First-principles data

According to r2SCAN+rVV10, Bi3MnSe6 in P21/m has a barycentre of the filled part of the Se 4p band referenced to the Fermi energy of -2.76 eV.
At the r2SCAN+rVV10 level, K3NpZr2Te6 in No. 2 shows a barycentre of the filled part of the Zr 4d band referenced to the Fermi energy of -2.87 eV, an occupation n_5s per Te atom of 1.7, a barycentre of the filled part of the Te 5s band referenced to the Fermi energy of -11.71 eV, an occupation n_5p per Te atom of 4.7 and a barycentre of the filled part of the Te 5p band referenced to the Fermi energy of -3.34 eV.
According to r2SCAN+rVV10, NpTe3 in No. 63 has a barycentre of the filled part of the Te 5p band referenced to the Fermi energy of -2.87 eV.
According to r2SCAN+rVV10, Y8CuAs3Te4 in R-3m has a barycentre of the filled part of the As 4p band referenced to the Fermi energy of -3.14 eV, an occupation n_5s per Te atom of 1.6, a barycentre of the filled part of the Te 5s band referenced to the Fermi energy of -12.34 eV, an occupation n_5p per Te atom of 4.6 and a barycentre of the filled part of the Te 5p band referenced to the Fermi energy of -3.96 eV.
At the r2SCAN meta-GGA level, Ti5Sn2C3 in R-3m shows a barycentre of the filled part of the C 2p band referenced to the Fermi energy of -3.65 eV.
According to r2SCAN meta-GGA, InTi5Se8 in No. 12 has a barycentre of the filled part of the Se 4p band referenced to the Fermi energy of -3.77 eV.
At the r2SCAN meta-GGA level, YScSeS in No. 160 shows a barycentre of the filled part of the S 3p band referenced to the Fermi energy of -5.77 eV.
At the r2SCAN+rVV10 level, Ba3Sr2LaTe6 in No. 12 shows a barycentre of the filled part of the Te 5s band referenced to the Fermi energy of -11.75 eV, an occupation n_5p per Te atom of 5.2 and a barycentre of the filled part of the Te 5p band referenced to the Fermi energy of -3.41 eV.
According to r2SCAN+rVV10, Rh4InBi12 in No. 204 has a barycentre of the filled part of the Bi 6s band referenced to the Fermi energy of -11.13 eV, an occupation n_6p per Bi atom of 3.1 and a barycentre of the filled part of the Bi 6p band referenced to the Fermi energy of -3.03 eV.
According to r2SCAN+rVV10, Ba4InBi4 in P42/nmc has a barycentre of the filled part of the Bi 6s band referenced to the Fermi energy of -9.79 eV, an occupation n_6p per Bi atom of 4.4 and a barycentre of the filled part of the Bi 6p band referenced to the Fermi energy of -1.01 eV.
At the r2SCAN meta-GGA level, GaCr2V2Se8 in No. 44 shows a barycentre of the filled part of the V 3d band referenced to the Fermi energy of -1.94 eV, an occupation n_4p per Se atom of 4.5 and a barycentre of the filled part of the Se 4p band referenced to the Fermi energy of -3.13 eV.
At the r2SCAN meta-GGA level, PuTc4As2 in No. 65 shows a barycentre of the filled part of the As 4s band referenced to the Fermi energy of -12.19 eV, an occupation n_4p per As atom of 3.4 and a barycentre of the filled part of the As 4p band referenced to the Fermi energy of -4.45 eV.